r2SCAN run on Hf3TiN4 (Pmm2), -1.5% uniaxial strain along [001] finished: elastic strain energy = 3.986 meV/atom, uniaxial stress (tension positive) = -7.593 GPa
PBE+D3(BJ) run on ordered WS0.5Se1.5 (P3m1), -0.5% axial strain in the [1-100] direction finished: lowest ω_opt(Γ) (< 0 if imaginary) = 27.67 cm⁻¹, mean high-frequency relative permittivity = 12.79, polarization-averaged long-wavelength refractive index = 3.577